First-principles data

We ran DFT-HSE06 on Al on Hf's site next to Y on Hf's site in HfO2 (Pca21) (in its lowest form at each charge) (remark: not checked against measurements) and found that its relaxation volume (charge 0) is 6.7 Å³, its slope of the formation energy with tensile biaxial strain in the (001) plane (charge 0) is -87 meV/% and its slope of the formation energy with tensile strain under uniaxial stress along [100] (charge 0) is 3 meV/%. We ran DFT-r2SCAN on Sr on Hf's site next to Ti on Hf's site in HfZrO4 (Pc) (an ordered alloy, in its lowest form at each charge) (remark: the pair may not be bound; not checked against measurements) and found that its relaxation volume (charge -3, Fermi level at the valence band top) is 15.9 Å³ and its relaxation volume (charge -3, Fermi level at the conduction band bottom) is 9.6 Å³. When Cd on Ga's site next to Cd on Ga's site in zinc-blende GaP (F-43m) (in its lowest form at each charge) is calculated with DD-r²SCAN (remark: the pair may not be bound; not checked against measurements), the relaxation volume (charge -2, Fermi level at the valence band top) is 18.6 Å³, the relaxation volume (charge -2, Fermi level at the conduction band bottom) is 24.3 Å³, the slope of the formation energy with tensile biaxial strain in the (001) plane (charge -2, Fermi level at the valence band top, minimum over orientations) is -127 meV/%, the slope of the formation energy with tensile biaxial strain in the (001) plane (charge -2, Fermi level at the valence band top, maximum over orientations) is -109 meV/%, the slope of the formation energy with tensile strain under uniaxial stress along [110] (charge -2, Fermi level at the valence band top, minimum over orientations) is -62 meV/% and the slope of the formation energy with tensile strain under uniaxial stress along [110] (charge -2, Fermi level at the valence band top, maximum over orientations) is -49 meV/%. We ran DFT-r2SCAN on Sc substituting for Si (ScSi) in sinoite (disilicon dinitride oxide) (lowest-energy configuration for each charge state) (remark: not checked against measurements) and found that its relaxation volume (charge -1, Fermi level at the valence band top) is 15.5 Å³, its relaxation volume (charge -1, Fermi level at the conduction band bottom) is 4.8 Å³, its slope of the formation energy with tensile biaxial strain in the (001) plane (charge -1, Fermi level at the valence band top) is -246 meV/% and its slope of the formation energy with tensile strain under uniaxial stress along [100] (charge -1, Fermi level at the valence band top) is -140 meV/%. We ran DD-r²SCAN on Ga on Mg's site next to interstitial H in MgO (Fm-3m) (in its lowest form at each charge) (remark: not checked against measurements) and found that its relaxation volume (charge 0) is 11.2 Å³, its slope of the formation energy with tensile biaxial strain in the (001) plane (charge 0) is -177 meV/%, its slope of the formation energy with tensile strain under uniaxial stress along [110] (charge 0, minimum over orientations) is -111 meV/% and its slope of the formation energy with tensile strain under uniaxial stress along [110] (charge 0, maximum over orientations) is -54 meV/%. When Sn on Ga's site next to a vacancy of Ga in wurtzite GaN (P63mc) (in its lowest form at each charge) is calculated with DD-r²SCAN (remark: not checked against measurements), the relaxation volume (charge -2, Fermi level at the valence band top) is 8.7 Å³, the relaxation volume (charge -2, Fermi level at the conduction band bottom) is -3.3 Å³, the slope of the formation energy with tensile biaxial strain in the (001) plane (charge -2, Fermi level at the valence band top) is -181 meV/%, the slope of the formation energy with tensile strain under uniaxial stress along [100] (charge -2, Fermi level at the valence band top, minimum over orientations) is -61 meV/% and the slope of the formation energy with tensile strain under uniaxial stress along [100] (charge -2, Fermi level at the valence band top, maximum over orientations) is -60 meV/%. When Hf on Ga's site next to N on O's site in β-Ga2O3 (C2/m) (in its lowest form at each charge) is calculated with DFT-HSE06 (remark: the pair may not be bound; not checked against measurements), the relaxation volume (charge +2, Fermi level at the valence band top) is 11.0 Å³, the relaxation volume (charge +2, Fermi level at the conduction band bottom) is 25.8 Å³, the slope of the formation energy with tensile biaxial strain in the (001) plane (charge +2, Fermi level at the valence band top) is -339 meV/% and the slope of the formation energy with tensile strain under uniaxial stress along [100] (charge +2, Fermi level at the valence band top) is -132 meV/%. When boron trapped by the silicon vacancy in palladium silicide (P-62m) (lowest in energy of the symmetry-distinct Si sites, B–Pd coordination number 9) is calculated with DFT-r2SCAN (remark: rough, from a coarse k-mesh), the relaxation volume is -7.4 Å³. When the P-Al pair (PSi–AlSi) in zircon (ZrSiO4) (lowest-energy configuration for each charge state) is calculated with DD-r²SCAN (remark: the pair may not be bound; not checked against measurements), the relaxation volume (charge -2, Fermi level at the valence band top) is 10.7 Å³, the relaxation volume (charge -2, Fermi level at the conduction band bottom) is 2.1 Å³, the slope of the formation energy with tensile biaxial strain in the (001) plane (charge -2, Fermi level at the valence band top) is -64 meV/%, the slope of the formation energy with tensile strain under uniaxial stress along [100] (charge -2, Fermi level at the valence band top, minimum over orientations) is -41 meV/% and the slope of the formation energy with tensile strain under uniaxial stress along [100] (charge -2, Fermi level at the valence band top, maximum over orientations) is -20 meV/%. We ran DFT-HSE06 on Cr on B's site in cubic BAs (F-43m) (in its lowest form at each charge) (remark: not checked against measurements) and found that its relaxation volume (charge +1, Fermi level at the valence band top) is 15.9 Å³, its relaxation volume (charge +1, Fermi level at the conduction band bottom) is 14.9 Å³, its slope of the formation energy with tensile biaxial strain in the (001) plane (charge +1, Fermi level at the valence band top) is -220 meV/% and its slope of the formation energy with tensile strain under uniaxial stress along [110] (charge +1, Fermi level at the valence band top) is -108 meV/%. When the N-Ca pair (NO–CaY) in cubic yttrium oxide (lowest-energy configuration for each charge state) is calculated with DFT-HSE06 (remark: not checked against measurements), the relaxation volume (charge -1, Fermi level at the valence band top) is 6.5 Å³ and the relaxation volume (charge -1, Fermi level at the conduction band bottom) is 1.9 Å³. When F on O's site next to Y on Hf's site in HfSiO4 (I41/amd) (in its lowest form at each charge) is calculated with HSEsol (remark: not checked against measurements), the relaxation volume (charge 0) is 8.3 Å³, the slope of the formation energy with tensile biaxial strain in the (001) plane (charge 0) is -159 meV/%, the slope of the formation energy with tensile strain under uniaxial stress along [100] (charge 0, minimum over orientations) is -90 meV/% and the slope of the formation energy with tensile strain under uniaxial stress along [100] (charge 0, maximum over orientations) is -60 meV/%. When the Zr-N pair (ZrSi–NO) in α-quartz silica (lowest-energy configuration for each charge state) is calculated with DFT-r2SCAN (remark: the pair may not be bound; not checked against measurements), the relaxation volume (charge 0) is 24.8 Å³. When Al on Si's site next to P on Si's site in 3C-SiC (F-43m) (in its lowest form at each charge) is calculated with DFT-HSE06 (remark: not checked against measurements), the relaxation volume (charge 0) is 0.9 Å³, the slope of the formation energy with tensile biaxial strain in the (001) plane (charge 0, minimum over orientations) is -25 meV/%, the slope of the formation energy with tensile biaxial strain in the (001) plane (charge 0, maximum over orientations) is -12 meV/%, the slope of the formation energy with tensile strain under uniaxial stress along [110] (charge 0, minimum over orientations) is -16 meV/% and the slope of the formation energy with tensile strain under uniaxial stress along [110] (charge 0, maximum over orientations) is -7 meV/%. When In on Ge's site next to a vacancy of Ge in diamond-cubic Ge (Fd-3m) (in its lowest form at each charge) is calculated with DD-r²SCAN, the relaxation volume (charge -2, Fermi level at the valence band top) is -14.1 Å³, the relaxation volume (charge -2, Fermi level at the conduction band bottom) is -29.6 Å³, the slope of the formation energy with tensile biaxial strain in the (001) plane (charge -2, Fermi level at the valence band top, minimum over orientations) is 64 meV/%, the slope of the formation energy with tensile biaxial strain in the (001) plane (charge -2, Fermi level at the valence band top, maximum over orientations) is 95 meV/%, the slope of the formation energy with tensile strain under uniaxial stress along [110] (charge -2, Fermi level at the valence band top, minimum over orientations) is -51 meV/% and the slope of the formation energy with tensile strain under uniaxial stress along [110] (charge -2, Fermi level at the valence band top, maximum over orientations) is 114 meV/%. When Li on Be's site next to a vacancy of Be in wurtzite BeO (P63mc) (in its lowest form at each charge) is calculated with DFT-HSE06 (remark: the pair may not be bound; not checked against measurements), the relaxation volume (charge -2, Fermi level at the valence band top) is 9.3 Å³, the relaxation volume (charge -2, Fermi level at the conduction band bottom) is -6.7 Å³, the slope of the formation energy with tensile biaxial strain in the (001) plane (charge -2, Fermi level at the valence band top) is -412 meV/% and the slope of the formation energy with tensile strain under uniaxial stress along [100] (charge -2, Fermi level at the valence band top) is -155 meV/%.